HSE06 ΔSCF on r2SCAN geometries run on 2H-molybdenum disulphide, O_{S}-P_{S} associate, 2H polytype, at the measured lattice, charge -1, atom: Mo with 1 O at 2.06 Å, 4 S at 2.39 to 2.42 Å and 1 P at 2.44 Å, 2.1 Å from the defect (remark: such values missed their lab check, which had only other elements) finished: core-level Mo 3d binding-energy shift (relative to the perfect crystal) = -0.49 eV